Calculated properties

Q: What does rev-vdW-DF2 give for Al(C2H5)3 adsorbed on the Al/Co-terminated (110) surface of CoAl precovered with Al at 14.3 nm⁻² (slab area 0.91 × 10⁻¹⁴ cm² per cell) (remark: an adsorbed state may be short-lived; it may split as it lands)?
A: The d_min(Al_ads-Al_surf) is 2.73 Å, the shortest interfacial C–Al bond, adsorbate C to surface Al is 2.07 Å, the longest Al–C bond in the adsorbed species is 2.47 Å and the length of the longest C-C bond within the adsorbed species is 1.54 Å.

Q: What does rev-vdW-DF2 give for AlH2(N(CH3)2) adsorbed on Al-terminated D023-ZrAl3(110)?
A: The d_min(Al_ads-Al_surf) is 2.71 Å, the shortest interfacial Al–Zr bond, adsorbate Al to surface Zr is 2.91 Å, the shortest interfacial N–Al bond, adsorbate N to surface Al is 2.01 Å, the shortest interfacial H–Al bond, adsorbate H to surface Al is 1.74 Å, the d(Al–N) in the adsorbate is 1.99 Å and the d(C–N) in the adsorbate is 1.48 Å.

Q: What does rev-vdW-DF2 give for atomic Al adsorbed on Al/Sc-terminated Al3Sc(111) precovered with 15.3 Al per nm² (slab area 2.03 × 10⁻¹⁴ cm² per cell) (remark: an adsorbed state may be short-lived)?
A: The d_min(Al_ads-Al_surf) is 2.60 Å.

Task: estimate the rev-vdW-DF2 result for Al(CH3CH(CH2)CH3)(iPr-amd) adsorbed on Al-terminated NiAl(100) (iPr-amd: N,N'-diisopropylacetamidinate).
Answer: d_min(Al_ads-Al_surf) 2.52 Å, shortest interfacial C–Al bond, adsorbate C to surface Al 2.07 Å, shortest interfacial N–Al bond, adsorbate N to surface Al 2.01 Å, longest Al–C bond in the adsorbed species 2.52 Å, length of the longest C-C bond within the adsorbed species 1.54 Å and d(Al–N) in the adsorbate 1.99 Å